TiSc2NiO6 (R3, #146) by r2SCAN+U -> Ti–O nearest-neighbor distance 1.90 Å, Sc–O nearest-neighbor distance 2.03 Å, Ni–O nearest-neighbor distance 2.04 Å
CuLaCsO3 (C2/m, #12) by r²SCAN -> Cu–O nearest-neighbor distance 1.91 Å, La–O nearest-neighbor distance 2.43 Å, Cs–O nearest-neighbor distance 2.97 Å
Sn4Ag3Sr2Ge (P-4m2, #115) by r²SCAN -> Ag–Sn nearest-neighbor distance 2.69 Å, Sn–Ge nearest-neighbor distance 2.81 Å, Sr–Ag nearest-neighbor distance 3.57 Å
C12H9NO4 (P-1, #2) by r2SCAN+rVV10 -> C–H nearest-neighbor distance 1.08 Å, C–O nearest-neighbor distance 1.21 Å, shortest C–C bond length 1.33 Å, C–N nearest-neighbor distance 1.41 Å
Ga7Mg12La2 (P-3, #147) by r²SCAN -> Mg–Ga nearest-neighbor distance 2.75 Å, La–Ga nearest-neighbor distance 3.30 Å
TlAsO2 (Cc, #9) by r2SCAN+rVV10 -> As–O nearest-neighbor distance 1.72 Å, Tl–O nearest-neighbor distance 2.62 Å
Tl2OHBr (P21/m, #11) by r2SCAN+rVV10 -> O–H nearest-neighbor distance 0.97 Å, Tl–O nearest-neighbor distance 2.55 Å, H–Br nearest-neighbor distance 2.78 Å
ordered La4As2.5P0.5 (I-4, #82) by r2SCAN+rVV10 -> La–P nearest-neighbor distance 2.96 Å, La–As nearest-neighbor distance 3.02 Å
SrUNbO6 (P-31c) by r2SCAN+U -> Nb–O nearest-neighbor distance 2.00 Å, U–O nearest-neighbor distance 2.15 Å, Sr–O nearest-neighbor distance 2.57 Å
Ga2Ba6Sb (Immm, #71) by r²SCAN -> shortest Ga–Ga bond length 2.60 Å, Ba–Ga nearest-neighbor distance 3.32 Å, Ba–Sb nearest-neighbor distance 3.58 Å
Mn5Cr4V (P4/mmm, #123) by r²SCAN -> V–Mn nearest-neighbor distance 2.61 Å, Cr–Mn nearest-neighbor distance 2.62 Å
C12H8Br2GeN2 (C2/c, #15) by r2SCAN+rVV10 -> H–C nearest-neighbor distance 1.08 Å, N–C nearest-neighbor distance 1.33 Å, shortest C–C bond length 1.36 Å, N–Ge nearest-neighbor distance 2.10 Å, Ge–Br nearest-neighbor distance 2.75 Å